Simulation summary

Compound & Case & Theory & Remark & Initial-state O 1s binding-energy shift (relative to its element's mean in the defect-free film) [eV] & Initial-state O 1s binding-energy shift (relative to the same atom without the defect) [eV] \\
\hline
amorphous InGaZnO4 & O atom (bonded to 2 In and 1 Ga; 2.79 Å from the defect) at interstitial H (charge +1; as a hydroxyl; nearest metals In at 2.3 Å, Ga at 2.4 Å, In at 2.5 Å, Ga at 2.6 Å and Ga at 2.9 Å) & r2SCAN & not checked against measurements; a learned potential made the glass; without the cell's charged background, about 0.2 eV higher per unit of positive charge; with the core hole its sign may differ & 0.02 & 0.28 \\